First-principles data

## Cl4Li2Mg (Imma)
r2SCAN+rVV10 results
formation energy: -2.17 eV atom⁻¹

## BABF (P6_3/m)
r2SCAN results
formation energy: -3.45 eV atom⁻¹

## Nb3Co2Si (Fd-3m)
r2SCAN results
formation energy: -0.34 eV atom⁻¹

## C2Nb2Ti (C2/c)
r2SCAN results
formation energy: -0.70 eV atom⁻¹

## TaBO4 (I41/amd)
r2SCAN results
formation energy: -2.93 eV atom⁻¹

## rubidium permanganate (P2_1/c)
r2SCAN+rVV10 results
formation energy: -1.58 eV atom⁻¹

## MoZn3 (Pm-3m)
r2SCAN results
formation energy: -0.08 eV atom⁻¹

## CaPbTe2 (R-3m)
r2SCAN+rVV10 results
formation energy: -1.18 eV atom⁻¹